Calculated properties

Calculations on Heusler ZrNi2Ga [Fm-3m] with rev-vdW-DF2 yield an electronic density of states near the Fermi level (within about 0.2 eV) of 0.799 states/eV per atom and an average band velocity magnitude at EF of 3.256 10⁵ m/s. Calculations on InAl4As3Sb2 [Imm2] with DFT (PBEsol) (remark: without LO-TO splitting) yield an ω_max(Γ) of 353 cm-1. Calculations on MgLu2CoO6 [R-3] with hybrid DFT (HSE06) yield a total magnetic moment per atom of 0.10 μB/atom. With hybrid DFT (HSE06), we obtain for NiWSe4 [P2/c] a mean atomic volume of 18.7 Å³/atom.